[HSE06] baddeleyite-type hafnium(IV) oxide, S_O-V_O pair, charge -1, spin 1/2, on the O site with 3 Hf at a mean 2.08 Å and the O site with 3 Hf at a mean 2.08 Å, about C1 symmetry, nucleus: S with 4 Hf at 2.37 to 3.03 Å and 1 O at 2.72 Å, part of the defect, 2.37 Å from the atom with the most spin (remark: this charge is never the stable one): e²Qq/h of ³³S = -6.06 MHz, electric field gradient asymmetry parameter = 0.88, atomic spin population (Voronoi partitioning) = 0.036 electrons, N_s↑ − N_s↓ in the atom's PAW sphere = -0.001 electrons, site-projected net spin of p character (PAW sphere) = -0.003 electrons, d-projected spin magnetization within the atom's PAW sphere = 0.009 electrons
[HSE06] alpha-quartz silicon(IV) oxide, S_O-Sn_Si pair, charge -1, spin 1/2, about C1 symmetry, nucleus: S with 1 Si at 2.04 Å and 1 Sn at 2.49 Å, part of the defect, 2.49 Å from the atom with the most spin: e²Qq/h of ³³S = 20.3 MHz, electric field gradient asymmetry parameter = 0.15, atomic spin population (Voronoi partitioning) = 0.282 electrons, N_s↑ − N_s↓ in the atom's PAW sphere = 0.012 electrons, site-projected net spin of p character (PAW sphere) = 0.186 electrons, d-projected spin magnetization within the atom's PAW sphere = 0.002 electrons
[DD-PBE0 on HSE06 geometries] wurtzite aluminium nitride, S_N-S_N pair, charge -1, spin 1/2, about Cs symmetry, nucleus: S with 4 Al at 2.21 to 2.37 Å, part of the defect, 3.35 Å from the atom with the most spin: e²Qq/h of ³³S = 3.08 MHz, atomic spin population (Voronoi partitioning) = 0.000 electrons
[DD-PBE0 on HSE06 geometries] diamond-cubic Ge (space group Fd-3m), B on Ge's site next to S on Ge's site, at the measured lattice, charge 0, spin 1/2, about Cs symmetry, nucleus: S with 1 B at 2.01 Å and 2 Ge at 2.46 Å, part of the defect, 2.96 Å from the atom with the most spin: e²Qq/h of ³³S = 19.5 MHz, atomic spin population (Voronoi partitioning) = 0.106 electrons
[PBEsol on HSE06 geometries] 4H-carborundum (space group P63mc, #186), O_C-S_C pair, 4H polytype, charge +1, spin 1/2, on the hexagonal site of C and the hexagonal site of C, about C1 symmetry, nucleus: S with 4 Si at 2.15 to 2.48 Å, part of the defect, 3.61 Å from the atom with the most spin (remark: probably depends on the cell's size; sensitive to the k-mesh): e²Qq/h of ³³S = 7.85 MHz, atomic spin population (Voronoi partitioning) = 0.028 electrons